| Compound | Case | Method | Remark | Theoretical undoped host band gap [eV] |
|---|---|---|---|---|
| β-Ga$_{2}$O$_{3}$ (space group C2/m) doped with 1.6×10²¹ cm⁻³ W (4.17% substitution on the Ga sublattice) | charge-neutral periodic doping, site bonded to 6 oxygen atoms, cell fixed to the undoped r2SCAN lattice, dopant site symmetry m, no spin-orbit interaction | HSE06 on r²SCAN geometries | not checked against measurements | 4.149 |
| InAs (F-43m) with Mg on 3.7% of the In sites (6.6×10²⁰ cm⁻³) | periodic array of neutral dopants, at the undoped r2SCAN+rVV10 lattice, no spin-orbit coupling | LAK on r²SCAN geometries | not checked against measurements | 0.587 |
| F-43m InP host with sulfur incorporated at 1.56% of the phosphorus lattice positions (3.1×10²⁰ cm⁻³) | regular array of uncharged dopant atoms, r2SCAN+rVV10-optimized cell of the undoped host, spin-orbit effects omitted | DFT-r2SCAN | not checked against measurements | 1.076 |
| C2/m β-Ga$_{2}$O$_{3}$ with 2.5% Ce substitution on the Ga sublattice (9.5×10²⁰ dopants/cm³) | neutral dopants periodically arranged on sites with 6-fold oxygen coordination, undoped lattice constants from r2SCAN, SOC omitted | DFT-r2SCAN | not checked against measurements | 2.964 |